| Compound | Theory | Remark | Result |
|---|---|---|---|
| P41212 SiO2(101) on P4/mmm TiAl(101) | r²SCAN+rVV10 | an idealized interface; this method failed its lab check | inverse interfacial capacitance density including ionic relaxation -2.3 m²/F; relaxed-ion equivalent oxide thickness change ΔEOT -0.8 Å |
| Ibam SiSe2(110) on P21/c NdS2(100) | r²SCAN+rVV10 with HSE06 band edges | 4f levels left out | valence band offset ΔE_v (positive if lower in NdS2) -1.14 eV; conduction band offset ΔE_c (positive if lower in NdS2) 0.50 eV |
| junction between In0.75Al0.25Sb and AlSb, pseudomorphic on In0.375Al0.625Sb(001) | HSE06 with spin–orbit coupling | - | conduction band offset ΔE_c (positive if lower in In0.75Al0.25Sb) 0.363 eV; valence band offset ΔE_v (positive if lower in AlSb) 0.343 eV; computed energy gap of In0.75Al0.25Sb 0.573 eV; computed energy gap of AlSb 1.280 eV |
| Pnma NiSi(111) on top of Immm RbO(011) | r²SCAN+rVV10 | this method failed a lab check: work of separation | work of interfacial separation 0.57 J/m2 |
| Fm-3m KCl(100)/Pnma LaAsTe(101) interface | r²SCAN+rVV10 with HSE06 band edges | - | valence band offset ΔE_v (positive if lower in LaAsTe) -3.74 eV; conduction band offset ΔE_c (positive if lower in LaAsTe) 2.40 eV |
| Fm-3m ScSb(100) on top of P63/mmc Ru(10-10) | r²SCAN+rVV10 | - | work of interfacial separation 3.08 J/m2; d_min (film–substrate) 2.54 Å; contact potential difference V_CPD -0.57 eV |
| film of IrO2 on Si(001) | DFT-r2SCAN | - | interfacial energy -4.37 J/m2 |
| junction between YScO3 and La0.5Y0.5ScO3, pseudomorphic on YScO3(001) | a dielectric-dependent hybrid with spin–orbit coupling | - | valence band offset ΔE_v (positive if lower in La0.5Y0.5ScO3) -0.041 eV; computed energy gap of YScO3 6.718 eV; computed energy gap of La0.5Y0.5ScO3 6.356 eV |
| Sc in the Au matrix | DFT-r2SCAN | - | change in stacking fault energy per unit solute concentration 0.503 mJ/m² per at.%; stacking fault energy of the pure metal 32.428 mJ/m²; solute misfit volume 1.722 Å^3 |
| amorphous Pr0.8Al0.2O1.5/4H-SiC insulator-semiconductor interface | DFT-r2SCAN | a learned potential made the glass | density ρ of the insulating film 5.816 g cm⁻³; ion-clamped dielectric constant of the insulator 3.878 |
| amorphous LaTaO4/MoSe2 monolayer insulator-semiconductor interface | DFT-r2SCAN | a learned potential made the glass; this method failed its lab check | density ρ of the insulating film 6.990 g cm⁻³; ion-clamped dielectric constant of the insulator 4.053 |
| film of TiOs on α-Ga2O3(0001) | DFT-r2SCAN | - | interfacial energy 0.96 J/m2 |
| P-4m2 Ga2AsP(112) [zincblende (110)]/I-42d CuInS2(110) interface, fit 2 | r²SCAN+rVV10 with HSE06 band edges | not checked against measurements | valence band offset ΔE_v (positive if lower in CuInS2) 0.39 eV; conduction band offset ΔE_c (positive if lower in CuInS2) 0.96 eV |
| R-3m RbTmO2(10-14)/Cc Cu2GeS3(010) interface | r²SCAN+rVV10 with HSE06 band edges | 4f levels left out | valence band offset ΔE_v (positive if lower in Cu2GeS3) -1.35 eV; conduction band offset ΔE_c (positive if lower in Cu2GeS3) 2.53 eV |
| film of V2B3 on Si(111) | DFT-r2SCAN | - | interfacial energy 1.63 J/m2 |
| Fm-3m HfN(100) on top of P63/mmc BN(0001) | r²SCAN+rVV10 | this method failed a lab check: work of separation | work of interfacial separation 0.54 J/m2 |